Computed values

formula & symmetry & method & largest atomic spin magnetic moment [μB] \\
\hline
Y$_{2}$NiGa$_{8}$ & P4/mmm, #123 & GGA-PBE & 0.000 \\